Calculated properties

chalcopyrite copper aluminum disulfide by r²SCANh -> calculated energy band gap 3.03 eV [measured: band gap 3.5 eV (chalcopyrite)]
monoclinic RbHTe [P2_1/m, #11] by DFT (PBEsol) -> directional harmonic mean hole mass ⟨1/m_h*⟩⁻¹ 0.625 m_0